Calculated properties

single Ir adatom at a close-packed step of fcc Co(100)
functional: transition-state theory on RPBE
remark: the same calculation in r2SCAN+rVV10 missed its lab check on barriers; the adatom is metastable, as it's lower once it enters or rearranges the surface
rate per path of descending the step by a hop (25 °C): 7.2e-13 s⁻¹
rate per path of descending the step by a hop (100 °C): 5.9e-08 s⁻¹
rate per path of descending the step by a hop (250 °C): 0.024 s⁻¹
rate per path of descending the step by a hop (400 °C): 31 s⁻¹

Mg-for-Ta substitution in amorphous Ta2N, avg. over sites
functional: PBEsol on r²SCAN geometries
remark: not checked against measurements; a learned potential made the glass; only 2 sites gave a value; sites were chosen for an easy hop of the host's atom
barrier to hop into a neighbouring Ta vacancy: 0.42 eV
activation energy of the vacancy hop relative to Ta's own (barrier difference less binding): -0.59 eV

H-terminated Si(100)-(2×1) (one H per dimer atom), etch step (*O)2(*SiH)SiF + HF(g) → (*O)(*SiH)SiF2 + *OH (HF breaking the Si-O back bond; O inserted in two of its back bonds), 1.18 nm² supercell
functional: transition-state theory on r²SCAN+rVV10
remark: this method missed its lab check on barriers
log10 of the rate of crossing the barrier in s⁻¹ (from the gas at 1 Torr, per free site, 25 °C): -5.0
log10 of the rate of crossing the barrier in s⁻¹ (from the gas at 1 Torr, per free site, 250 °C): -1.8
log10 of the rate of crossing the barrier in s⁻¹ (from the gas at 1 Torr, per free site, 600 °C): 0.0
log10 of the rate constant of crossing the barrier in s⁻¹ (from the adsorbed state, 25 °C): -1.7
log10 of the rate constant of crossing the barrier in s⁻¹ (from the adsorbed state, 250 °C): 4.1
log10 of the rate constant of crossing the barrier in s⁻¹ (from the adsorbed state, 600 °C): 7.2

rebonded SB-stepped Si(001)-2×1 surface (otherwise bare), reaction CH3* + H* → CH4(g) (recombinative desorption) at two neighbouring rebonded atoms at a step's foot (Si-CH3 and Ge-H), surface cell area 4.73 nm²
functional: HSE06-D3(BJ)//r²SCAN+rVV10
remark: r2SCAN+rVV10 missed its lab check on barriers; its electronic state is in doubt; the steps were kept buckled, though a level form with spins is lower in some methods
activation barrier: 2.64 eV